| crystal | case | functional | remark | result |
|---|---|---|---|---|
| amorphous SiO2 surface with an OH density of 4.1 nm⁻² | reaction O-H* + (O)2Si(SiCl3)Cl* → (O)3Si(SiCl3)* + HCl (later ligand exchange; following O-H* + Si2Cl6 → O-Si(SiCl3)Cl2* + HCl and then O-H* + O-Si(SiCl3)Cl2* → (O)2Si(SiCl3)Cl* + HCl; the grafted Si is bonded to two O of the surface; SiCl3 = trichlorosilyl), in-plane supercell area 1.45 nm² | r²SCAN+rVV10 | one patch of a glass that a learned potential made | TS distance between the H and Cl atoms that become bonded 1.78 Å; TS distance between the Si and O atoms that become bonded 1.98 Å; R(O-H) in the transition-state geometry, bond broken 1.05 Å; R(Si-Cl) in the transition-state geometry, bond broken 2.80 Å; lower bound on ν‡ (imaginary mode, absolute value) 98 cm⁻¹ |
| Cu(100), with half a layer of Cl in fourfold hollows (c(2×2)) | reaction Cl* + BuSH → SBu* + HCl (BuSH = butanethiol), in-plane cell area 1.01 nm² | r²SCAN+rVV10 | - | H–Cl separation at the saddle point for the bond that forms 1.41 Å; S–Cu separation at the saddle point for the bond that forms 2.21 Å; H–S separation at the saddle point for the bond that breaks 1.80 Å; smallest of the 4 scissile chlorine–copper bond distances at the transition state 2.65 Å; longest chlorine–copper distance in the transition state among the 4 such bonds broken in the reaction 3.78 Å; lower limit on the imaginary-mode wavenumber at the TS 44 cm⁻¹ |